cesium silver iron chloride double perovskite by r2SCAN -> magnetic moment 0.00 μB/atom
La2Ni11Sn6 [R-3m] by r2SCAN -> magnetic moment 0.00 μB/atom
Ta2B9 [P31m, #157] by r2SCAN -> magnetic moment 0.00 μB/atom
Cr2IrN [P-6m2, #187] by r2SCAN -> magnetic moment 0.00 μB/atom
Ca2PdBe3 [R-3m, #166] by r2SCAN -> magnetic moment 0.00 μB/atom
SrSiH2 [P21/m] by r2SCAN+rVV10 -> magnetic moment 0.00 μB/atom
RbGa4As2 [Cmce, #64] by r2SCAN+rVV10 -> magnetic moment 0.00 μB/atom
La2Ni3O9 [R-3m] by r2SCAN+U -> magnetic moment 0.00 μB/atom